formula & symmetry & system & functional & remark & result \\
\hline
hydroxylated rutile SnO$_2$(110) (4.7 terminal OH nm⁻², 4.7 bridging OH nm⁻²) & - & reaction O-H* + SnCl2 → O-SnCl* + HCl (first ligand exchange), 1.29 nm² slab cell & RPBE//r2SCAN+rVV10 & not checked against measurements; other bonds change too; sensitive to the slab's thickness & E$_{ads}$ before reaction (negative = bound) -0.38 eV \\
all-amorphous ZrO$_2$-on-Al$_2$O$_3$ stack & - & Zr atom (bonded to 6 O at 1.94 to 2.64 Å; 2.1 Å from the defect's centre; 4.6 Å into the amorphous ZrO2 from the interface) at an O vacancy (charge +1; spin moment 1 μB; 5.7 Å into the amorphous ZrO2 from the interface) in a stack & r2SCAN ΔSCF on HSE06 geometries & atoms' shifts narrowly missed their lab check; one small model of the interface; the mean of any spin-split line; includes a move of the unpaired electrons, which photoemission may not show & defect-induced shift in the Zr 3d binding energy of the same atom -0.36 eV \\
CH3CHNCH3 adsorbed on Al-terminated NiAl(100) & - & - & RPBE//rev-vdW-DF2 & the same calculation in rev-vdW-DF2 missed its lab check & surface binding energy of the adsorbate, E$_b$ (negative if bound) -1.40 eV; formation energy referenced to gas-phase CH$_4$, NH$_3$ and H$_2$ 2.40 eV \\
SrTiO$_3$ (perovskite, 8 f.u. cell, 2 Na in place of Sr, 2 Nb in place of Ti) & - & one SQS supercell relaxed to zero stress, P1 symmetry, pseudocubic a ≤ b ≤ c & PBEsol & not checked against measurements; functionals give different space groups; omits the quantum motion that keeps real SrTiO3 non-polar; includes local shifts around the defects & polar displacement parallel to a averaged over titanium sites 0.052 Å; avg. Ti polar shift ∥ b 0.099 Å; mean polar off-centring of titanium along the c axis 0.070 Å \\
gaseous Ir(O2CH)3 & - & name: tris(formato)iridium & G0W0@ωB97X-D3(BJ)//ωB97X-D3(BJ) & not checked against measurements & ionisation energy of occupied level 13, counted from the highest, degenerate levels grouped 20.8 eV; ionisation energy of occupied level 14, counted from the highest, degenerate levels grouped 21.2 eV; ionisation energy of occupied level 15, counted from the highest, degenerate levels grouped 31.1 eV; ionisation energy of occupied level 16, counted from the highest, degenerate levels grouped 34.3 eV \\
a-InGaZnO (In:Ga:Zn = 2:3:1) & - & O atom (bonded to 1 In, 1 Ga and 2 Zn at 1.89 to 2.15 Å), quenched sample no. 8, free of defects & r2SCAN with semicore states & such values missed their lab check; a learned potential made the glass & ¹⁷O quadrupole coupling constant (C_Q) -2.57 MHz \\
amorphous In-Ga-Zn oxide (In:Ga:Zn = 1:2:1) & - & In atom (with a share of the trapped electrons; neighbours O at 2.16, 2.28 and 2.52 Å; nearest metal Ga at 3.02 Å; 2.48 Å from the defect) at interstitial H (charge -1; as a hydroxyl; nearest metals In at 2.5 Å, Zn at 2.6 Å, In at 2.7 Å, In at 2.7 Å and Zn at 2.8 Å) & HSE06 ΔSCF on r2SCAN geometries & not checked against measurements; a learned potential made the glass; it may ionize in a larger cell; metals trap two of the electrons, and in HSE06 such forms are almost never as stable as charge +1; includes a lasting rearrangement of the glass; without the cell's charged background, about 0.2 eV higher per unit of positive charge & In 3d binding energy relative to the average for indium in the defect-free film -0.59 eV \\
GaAlSb2 & P-4m2 & interstitial B, an ordered alloy & r2SCAN+rVV10 & the guest may have taken a host atom's site & Bader charge on B for defect charge state q = +1 -0.33 e \\
monoclinic gallium oxide & - & gallium-site silver, charge -1, spin 1/2, on the Ga site with 6 O at a mean 2.00 Å, about C1 symmetry, nucleus: Ag with 6 O at 2.08 to 2.41 Å, part of the defect and with the most spin & DD-PBE0 on HSE06 geometries & transition-metal guests' couplings missed their lab check; the orbital term is left out, and may be large & isotropic hyperfine coupling constant of ¹⁰⁷Ag 113 MHz; anisotropic ¹⁰⁷Ag hyperfine constant b (A$_∥$ = a + 2b) 36.8 MHz \\
rock-salt MgO with 4 Zn for Mg in 16 formula units & - & one quasi-random cell, stress-free, space group Fmm2, pseudocubic axes a ≤ b ≤ c & PBEsol on r2SCAN+rVV10 geometries & not checked against measurements & ⟨Z*$_{aa}$⟩ of O -2.06 e; average Z*$_{bb}$(O) -2.06 e; average Born effective charge of O along the c axis -2.06 e \\
all-amorphous HfO$_2$-on-SiO$_2$ stack & - & O atom (bonded to 3 Hf at 1.92 to 2.13 Å; 3.9 Å from the defect's centre; 3.2 Å into the amorphous HfO2 from the other interface) at an O vacancy (charge +2; 5.5 Å into the amorphous HfO2 from the interface) in a stack & PBEsol ΔSCF on HSE06 geometries & atoms' shifts narrowly missed their lab check; one small model of the interface & core-level shift (CLS) of O 1s from its mean binding energy inside the pristine (defect-free) amorphous HfO$_2$ 0.32 eV; initial-state (IS) core-level shift ΔE$_{IS}$ of O 1s, with the mean binding energy inside the defect-free amorphous HfO$_2$ taken as zero 0.25 eV; screening contribution to the O 1s binding-energy shift with respect to the average inside the a-HfO$_2$ without the defect 0.07 eV \\
interface model of orthorhombic Hf$_{0.5}$Zr$_{0.5}$O$_2$(100) on a-SiO$_2$ & - & O vacancy with added Cl (charge +1; 0.6 Å into the orthorhombic Hf0.5Zr0.5O2 from the interface; nearest its centre are Cl at 0.0 Å, Zr at 2.4 Å and Hf at 2.5 Å) in a stack & PBEsol on HSE06 geometries & atoms' shifts narrowly missed their lab check; one small model of the interface; the alloy is an ordered stand-in & defect-induced initial-state Zr 3d CLS of a single atom at 2.4 Å from the centre of the defect 0.45 eV; defect-induced initial-state Hf 4f CLS of a single atom at 2.5 Å from the centre of the defect 0.67 eV; defect-induced initial-state O 1s binding-energy shift for one atom 2.7 Å from the defect center (lower-valued of 2 site types at that distance) 0.10 eV; defect-induced ΔE$_B$(O 1s) (initial state, one atom 2.7 Å from the defect center, higher of 2 distinct values there) 0.30 eV; average initial-state O 1s BE shift due to the defect for 2 atoms 2.8 Å from its center 0.15 eV; defect-induced initial-state Si 2p CLS of a single atom at 2.8 Å from the centre of the defect 0.35 eV \\
4H-silicon carbide & P6$_3$mc & iridium interstitial, 4H polytype, charge +2, spin 1/2, about Cs symmetry, nucleus: Si with 4 C at 1.85 to 1.94 Å, 2.68 Å from the atom with the most spin & DD-PBE0 on HSE06 geometries & this charge is never the stable one; sensitive to the k-mesh; the isotropic part lacks core polarization & ²⁹Si isotropic hyperfine coupling constant -27.1 MHz; ²⁹Si dipolar hyperfine coupling T (A∥ = a$_{iso}$ + 2T) -1.43 MHz \\
TiO$_2$(110) (rutile, clean surface) & - & surface O atom (bonded to H and 2 Ti; level with the adsorbate-free surface's top heavy atom) beside the adsorbed product of the step H2O → OH* + H* (H2O dissociates at a bond to H), θ = 0.87 nm⁻² & r2SCAN+rVV10 & the product may have lower forms & d(O–H) 0.96 Å; distance from O to its nearest bonded Ti neighbour 2.01 Å; length of the longest oxygen–titanium bond 2.02 Å \\
($\bar{1}$11) surface of monoclinic HfO$_2$, hydroxylated with 2.3 terminal and 2.3 bridging OH per nm² & - & reaction O-H* + BCl3 → O-BCl2* + HCl (first ligand exchange), periodic cell with a 1.31 nm² cross section & transition-state theory on HSE06-D3(BJ)//r2SCAN+rVV10 & r2SCAN+rVV10 missed its lab check on barriers; a higher saddle may lie on the way; other bonds change too; the products lie above the transition state; the saddle may be that of another motion & log10 k for the surface reaction of the adsorbed reactant (k in s⁻¹, 100 °C) 4.0; log10 k for the surface reaction of the adsorbed reactant (k in s⁻¹, 200 °C) 6.2; log10 k for the surface reaction of the adsorbed reactant (k in s⁻¹, 300 °C) 7.7; log10 k for the surface reaction of the adsorbed reactant (k in s⁻¹, 400 °C) 8.7 \\
thermal ALD of Mo5Si3 on Si-terminated Mo5Si3(110) from Mo(N(CH3)2)4, then SiHCl3, then H2 & - & doses: 10 Pa for 2 s then 100 Pa for 10 s then 100 Pa for 10 s, with 5 s purges & a mean-field microkinetic model on r2SCAN+rVV10//rev-vdW-DF2 (worse than guessing on published processes) & this model missed its lab check; growth from the precursor alone may be false; the model has no sink for the precursor's carbon, so any that stays limits growth; some by-products' volatility is assumed; self-limited growth, off the film's composition, with solid C favoured; the precursor alone deposits more if its residues can form a compound; growth that counts as self-limited may still rise with the dose & net Mo growth per cycle at 300 °C 2.0 atoms/nm²; net Si growth per cycle at 300 °C 0.0071 atoms/nm² \\